Q: What does LAK on r²SCAN geometries give for a Ga atom (bonded to 4 O; 3.24 Å from the defect) at an O vacancy (charge +2; the missing O was bonded to 1 In and 2 Ga; nearest metals Ga at 2.2 Å, In at 2.5 Å, Ga at 2.7 Å, Ga at 3.2 Å and In at 3.7 Å) in amorphous phase of InGaZnO4 (3 K/ps quench) (remark: such values missed their lab check; a learned potential made the glass; includes a lasting rearrangement of the glass)?
A: The ⁷¹Ga QCC (C_Q) is 30.8 MHz.